First-principles data

* amorphous Ga-Zn oxide (Ga:Zn = 1:5), Ga atom (neighbours O at 1.81, 1.82 and 1.83 Å; H at 1.65 Å; nearest metal Zn at 2.89 Å; 1.65 Å from the defect) at an O vacancy holding two H (charge 0; as two H on metals; the missing O was bonded to 1 Ga and 3 Zn; nearest metals Ga at 1.8 Å, Zn at 2.0 Å, Zn at 2.7 Å, Zn at 2.8 Å and Zn at 3.1 Å): LAK on r2SCAN geometries (remark: such values missed their lab check; a learned potential made the glass) ⁷¹Ga QCC (C_Q) -8.2 MHz, EFG tensor asymmetry 0.77
* bare Mo(110), C atom (bonded to 4 C; one of 2 alike) of intact adsorbed 2,2,6,6-tetramethyl-3,5-heptanedione (enol), coverage 0.65 per nm²: RPBE ΔSCF on r2SCAN+rVV10 geometries (remark: not checked against measurements) core-level C 1s binding-energy shift (relative to C bonded to 4 C in gaseous Hthd, a mean over 2 such atoms, after adding the adsorbate-free surface's work function) -0.85 eV
* N2TaTi (I41/amd), N-site Sn (SnN), alloy with an ordered atomic arrangement: PBEsol on r2SCAN geometries (remark: not checked against measurements) dissolution energy of Sn with bulk Sn and N2 as reference states 10.95 eV
* theta-Al2O3 (C2/m), vacancy-Hf pair (VAl–HfAl), charge +1, spin 3/2, on the Al site with 4 O at a mean 1.77 Å and the Al site with 4 O at a mean 1.77 Å, about Cs symmetry, nucleus: Hf with 6 O at 1.98 to 2.16 Å, part of the defect, 3.41 Å from the atom with the most spin: PBEsol on HSE06 geometries (remark: the ground state is unsure) ∫(ρ↑ − ρ↓) dV over the atom's Voronoi cell -0.006 electrons
* unmodified NiAl (110) surface, ordered monolayer of the carboxylic acid C7H6O2 (R-COOH → RCOO* + ½ H2, R = phenyl), surface density 4.33 molecules per nm², 2 in each cell: rev-vdW-DF2 (remark: this kind of calculation missed its lab check; such tilts were far too large) mean polar angle of the tail axes w.r.t. the surface normal 12 deg
* amorphous HfO2 between W(110) electrodes with 6.2 more O per nm², O atom (bonded to 4 Hf at 2.11 to 2.32 Å; 2.5 Å from the defect's centre; 3.5 Å into the amorphous HfO2 from the electrode's outer plane) at H on O's site (1.3 Å outside the electrode's outer plane) in a stack: r2SCAN ΔSCF (remark: atoms' shifts narrowly missed their lab check; one small model of the interface; the stack has a lower, rebuilt form; the shift's zero is unsure by a few tenths of an eV) O 1s XPS chemical shift from the mean binding energy 3–5.5 Å from the metal electrode in defect-free amorphous HfO2 0.05 eV
* a-InGaZnO4 functionalized with OH at 6.9 groups/nm², C atom (in C6H16HfN2; bonded to 3 H and C; 0.6 Å below the adsorbate-free surface's top heavy atom) of the adsorbed product of the step O-H* + O-Hf(NEtMe)3* → (O)2Hf(NEtMe)2* + HNEtMe (earlier: Hf(NEtMe)4 binds at O-H and loses NEtMe as HNEtMe), 0.86 nm⁻² coverage: r2SCAN ΔSCF on r2SCAN+rVV10 geometries (remark: not checked against measurements; one small patch, and a learned potential made the glass; the surface is metastable, as it has a lower form; the product may have lower forms) C 1s BE shift referenced to C attached to 3 H and one C in TEMAHf vapor -0.53 eV, initial-state part of the C 1s binding-energy shift relative to C bonded to 3 H and C in gas-phase Hf(NEtMe)4 0.58 eV, ΔBE_final(C 1s) vs. gas-phase TEMAHf, C with 3 H and C neighbours -1.11 eV
* gaseous GaMe(OtBu), name: (tert-butoxo)(methyl)gallium: G0W0@ωB97X-D3(BJ)//ωB97X-D3(BJ) (remark: not checked against measurements) electron binding energy of occupied level 7, numbered downward from the highest with degenerate levels taken together 13.1 eV, electron binding energy of occupied level 8, numbered downward from the highest with degenerate levels taken together 13.5 eV, electron binding energy of occupied level 9, numbered downward from the highest with degenerate levels taken together 14.1 eV, electron binding energy of occupied level 10, numbered downward from the highest with degenerate levels taken together 15.3 eV, electron binding energy of occupied level 11, numbered downward from the highest with degenerate levels taken together 15.8 eV, electron binding energy of occupied level 12, numbered downward from the highest with degenerate levels taken together 18.2 eV